{"compound": "Cu2ZnSiS2Se2", "space_group": "Fmm2", "system": "at 6 GPa", "method": "r2SCAN meta-GGA", "remark": "without LO-TO splitting", "highest zone-center phonon [cm-1]": 495}
{"compound": "AgCu2SbS4", "space_group": "I-42m", "method": "r2SCAN meta-GGA", "remark": "without LO-TO splitting", "highest zone-center phonon [cm-1]": 328}
{"compound": "Hg4Sn3PbS4", "space_group": "P3m1", "method": "r2SCAN meta-GGA", "remark": "doubtful: it relaxed to a cell whose proportions differ from the given one's by over 8%", "hole mass (harmonic mean over directions) [m_e]": 0.641, "energy of mixing from HgSnS and HgPbS in the P3m1 structure [meV/atom]": -5.853}
{"compound": "Pb8S3Se4Te", "space_group": "R3m", "method": "PET-MAD-S 1.6 (machine-learned potential)", "remark": "without LO-TO splitting", "highest zone-center phonon [cm-1]": 226}
{"compound": "CdZn2SeTe2", "space_group": "Imm2", "method": "HSE06 hybrid DFT", "volume [Å³/atom]": 29.0}
{"compound": "Mn2RhB2", "space_group": "Cmmm", "system": "+3% shear strain between [010] and [001]", "method": "r2SCAN-L", "density of states within about 0.2 eV of the Fermi level [states/eV per atom]": 0.468, "spin polarisation near the Fermi level [%]": -6.12, "largest spin moment on one atom [μB]": 2.868}
{"compound": "ZnPbP2", "space_group": "I-42d", "method": "PBEsol on HSE06 bands + spin-orbit coupling", "electron mobility at 300 K (mean over directions) [cm²/(V s)]": 15750, "electron mobility at 300 K (in the basal plane) [cm²/(V s)]": 17300, "electron mobility at 300 K (along c) [cm²/(V s)]": 12650, "hole mobility at 300 K (mean over directions) [cm²/(V s)]": 356.8, "hole mobility at 300 K (in the basal plane) [cm²/(V s)]": 389.3, "hole mobility at 300 K (along c) [cm²/(V s)]": 291.6}
{"compound": "BaPdSiGe2", "space_group": "I4mm", "system": "+3% biaxial strain in the (100) plane, other dimensions held", "method": "MACE-MPA-0 (machine-learned potential)", "remark": "without LO-TO splitting", "highest zone-center phonon [cm-1]": 226}
{"compound": "FePtCu2", "space_group": "P4mm", "method": "PET-OMat-S (machine-learned potential)", "shear modulus (Hill average) [GPa]": 72.27, "Young's modulus (Hill average) [GPa]": 188.6, "elastic constant C11 [GPa]": 272.7, "elastic constant C12 [GPa]": 91.80, "elastic constant C13 [GPa]": 132.4, "elastic constant C33 [GPa]": 195.0}
{"compound": "Ca4AsSbO", "space_group": "I4mm", "method": "MACE-MPA-0 (machine-learned potential)", "remark": "without LO-TO splitting", "highest zone-center phonon [cm-1]": 352}
{"compound": "Cu4Zn2SiGeSe5S3", "space_group": "P1", "method": "GGA-PBEsol", "hole mass (harmonic mean over directions) [m_e]": 0.262, "shear modulus (Hill average) [GPa]": 32.00, "Young's modulus (Hill average) [GPa]": 84.25, "highest zone-centre vibration of the computed cell [cm⁻¹]": 464.5, "energy of mixing from Cu4Zn2Si2Se5S3 and Cu4Zn2Ge2Se5S3 in the P1 structure [meV/atom]": -0.671, "Poisson's ratio (Hill average)": 0.317}
{"compound": "Ni2CuAl3", "space_group": "Cmmm", "method": "GGA-PBEsol", "density of states within about 0.2 eV of the Fermi level [states/eV per atom]": 0.272}